First-principles data

TlCaF3 (Pm-3m)
functional: r2SCAN meta-GGA
calculated band gap: 4.94 eV

NbNiGe (Pnma)
functional: r2SCAN meta-GGA
volume: 14.1 Å³ per atom

(0001) CuIn surface (P6/mmm)
functional: learned potential, on a structure that it relaxed and DFT didn't
adsorption energy of H by a learned potential, which relaxed the structure: -0.13 eV
adsorption energy of CH3 by a learned potential, which relaxed the structure: 1.09 eV
adsorption energy of H less that of CH3 by a learned potential, which relaxed the structure: -1.22 eV

Mg6TlIn2 (P-62m), (11-21) surface
functional: learned potential, on a structure that it relaxed and DFT didn't
adsorption energy of H by a learned potential, which relaxed the structure: -0.27 eV
adsorption energy of CH3 by a learned potential, which relaxed the structure: 0.52 eV
adsorption energy of H less that of CH3 by a learned potential, which relaxed the structure: -0.79 eV